We ran r2SCAN+rVV10 on Hg2InSe3I in P1 and found that its DOS effective mass of electrons m_de is 0.13 m₀, its m*_e along the lightest axis is 0.13 m₀, its heaviest principal electron mass is 0.16 m₀, its splitting between the lowest and next conduction bands at the conduction band minimum is 1.15 eV, its valence-band DOS effective mass is 1.06 m₀ and its minimum eigenvalue of the hole effective-mass tensor is 0.35 m₀.
We ran r2SCAN+rVV10 on PbSb2O4 in C2/m and found that its DOS effective mass of electrons m_de is 0.90 m₀, its m*_e along the lightest axis is 0.47 m₀, its heaviest principal electron mass is 0.64 m₀, its splitting between the lowest and next conduction bands at the conduction band minimum is 0.53 eV, its valence-band DOS effective mass is 2.31 m₀ and its minimum eigenvalue of the hole effective-mass tensor is 0.89 m₀.
When Pb3SnS3I2 in P3m1 is calculated with r2SCAN+rVV10, the DOS effective mass of electrons m_de is 0.37 m₀, the m*_e along the lightest axis is 0.39 m₀, the heaviest principal electron mass is 0.46 m₀, the splitting between the lowest and next conduction bands at the conduction band minimum is 1.03 eV, the valence-band DOS effective mass is 0.24 m₀ and the maximum eigenvalue of the hole effective-mass tensor is 0.43 m₀.
We ran r2SCAN+rVV10 on AlCrO3 in R-3 and found that its DOS effective mass of electrons m_de is 16.42 m₀, its m*_e along the lightest axis is 3.94 m₀, its heaviest principal electron mass is 8.23 m₀, its splitting between the lowest and next conduction bands at the conduction band minimum is 0.14 eV, its valence-band DOS effective mass is 23.80 m₀ and its minimum eigenvalue of the hole effective-mass tensor is 12.65 m₀.
We ran r2SCAN+D4 on WMoS4 in P-6m2 and found that its DOS effective mass of electrons m_de is 2.15 m₀, its minimum energy separation to the next conduction band for states near the CBM is 0.37 eV, its m*_e along the lightest axis is 0.48 m₀, its heaviest principal electron mass is 21.97 m₀, its splitting between the lowest and next conduction bands at the conduction band minimum is 0.37 eV and its valence-band DOS effective mass is 0.73 m₀.
We ran r2SCAN+rVV10 on AgSbCl6 in R-3 and found that its DOS effective mass of electrons m_de is 0.72 m₀, its m*_e along the lightest axis is 0.75 m₀, its heaviest principal electron mass is 0.83 m₀, its splitting between the lowest and next conduction bands at the conduction band minimum is 4.21 eV, its valence-band DOS effective mass is 14.34 m₀ and its minimum eigenvalue of the hole effective-mass tensor is 4.65 m₀.
When WMoSe4 in Pmma is calculated with DFT-r2SCAN, the DOS effective mass of electrons m_de is 1.41 m₀, the m*_e along the lightest axis is 0.66 m₀, the heaviest principal electron mass is 0.84 m₀, the splitting between the lowest and next conduction bands at the conduction band minimum is 0.15 eV, the valence-band DOS effective mass is 1.00 m₀ and the minimum eigenvalue of the hole effective-mass tensor is 1.00 m₀.
When LiMgN in Pnma is calculated with DFT-r2SCAN, the DOS effective mass of electrons m_de is 0.56 m₀, the m*_e along the lightest axis is 0.35 m₀, the heaviest principal electron mass is 0.45 m₀, the splitting between the lowest and next conduction bands at the conduction band minimum is 0.04 eV, the valence-band DOS effective mass is 3.03 m₀ and the minimum eigenvalue of the hole effective-mass tensor is 0.84 m₀.